Calculated properties

LAK on r2SCAN geometries gives an In atom (bonded to 6 O; 2.58 Å from the defect) at an O vacancy holding two H (charge +2; as one H on metal and a hydroxyl; the missing O was bonded to 3 In and 1 Zn; nearest metals In at 2.0 Å, Zn at 2.1 Å, In at 2.3 Å, In at 2.7 Å and Ga at 3.1 Å) in amorphous In-Ga-Zn oxide (In:Ga:Zn = 4:2:3) (remark: such values missed their lab check, which had only other elements; a learned potential made the glass) a QCC C_Q for In-115 of 272 MHz.